{"formula": "Cs2VI3F", "sg": "Immm", "xc": "r2SCAN", "formation enthalpy [eV per atom]": -1.8}
{"formula": "Zr2WIn", "sg": "P4/mmm", "xc": "PET-OMat-S (machine-learned potential)", "formation enthalpy [eV per atom]": -0.1}
{"formula": "TiTa3N4", "sg": "P-6m2", "xc": "HSE06", "remark": "doubtful: it includes the strain energy of another functional's geometry", "formation enthalpy [eV per atom]": -1.2}
{"formula": "LuScB2O6", "sg": "R-3", "xc": "MACE-MPA-0 (machine-learned potential)", "formation enthalpy [eV per atom]": -3.3}
{"formula": "Sr2Mn4PbGe3", "sg": "Amm2", "xc": "LDA", "remark": "doubtful: it includes the strain energy of another functional's geometry", "formation enthalpy [eV per atom]": -0.1}
{"formula": "Hg5Se4Te", "sg": "R-3m", "xc": "PBEsol", "formation enthalpy [eV per atom]": -0.1}
{"formula": "SrPtGe2Si", "sg": "I4mm", "xc": "LDA", "formation enthalpy [eV per atom]": -0.7}
{"formula": "SrOBr", "sg": "C2/m", "xc": "rVV10", "formation enthalpy [eV per atom]": -2.3}
{"formula": "MgZnI2", "sg": "P63/mmc", "xc": "r2SCAN", "formation enthalpy [eV per atom]": -0.7}
{"formula": "Ti4Ni4In2SbP", "sg": "I-4", "xc": "r2SCAN", "formation enthalpy [eV per atom]": -0.6}
{"formula": "Ag5Al3", "sg": "Cmmm", "xc": "r2SCAN", "formation enthalpy [eV per atom]": 0.0}
{"formula": "K2SnBr4", "sg": "C2/m", "xc": "r2SCAN", "formation enthalpy [eV per atom]": -1.6}
{"formula": "Mo3Ni", "sg": "Cmmm", "xc": "PBEsol", "formation enthalpy [eV per atom]": 0.0}
{"formula": "TiV2SiC4", "sg": "P3m1", "xc": "r2SCAN", "formation enthalpy [eV per atom]": -0.1}
{"formula": "KGeO6I", "sg": "P312", "xc": "PBEsol", "formation enthalpy [eV per atom]": -1.2}
{"formula": "In5N3P2", "sg": "R-3m", "xc": "rMS-RPBEl", "remark": "doubtful: it includes the strain energy of another functional's geometry", "formation enthalpy [eV per atom]": 0.4}
{"formula": "RbAgTe", "sg": "P63/mmc", "xc": "HSE06", "formation enthalpy [eV per atom]": -0.8}
{"formula": "Al3PAs2", "sg": "Imm2", "xc": "rMS-RPBEl", "formation enthalpy [eV per atom]": -0.6}
{"formula": "Hf4C3N", "sg": "P4/mmm", "xc": "MS0", "formation enthalpy [eV per atom]": -1.2}
{"formula": "PtRhCu2", "sg": "Cmmm", "xc": "r2SCAN", "formation enthalpy [eV per atom]": 0.0}
{"formula": "Cd3PbSn2S6", "sg": "Pm", "xc": "PET-MAD-S 1.6 (machine-learned potential)", "formation enthalpy [eV per atom]": -0.6}
{"formula": "MgZnS2", "sg": "R3m", "xc": "HSE06", "remark": "doubtful: it includes the strain energy of another functional's geometry", "formation enthalpy [eV per atom]": -1.2}
{"formula": "Al4NPAs2", "sg": "P-4m2", "xc": "PBEsol", "formation enthalpy [eV per atom]": -0.5}
{"formula": "Mg2Cd2Se2TeS", "sg": "P1", "xc": "r²SCAN+D3(BJ)", "formation enthalpy [eV per atom]": -1.0}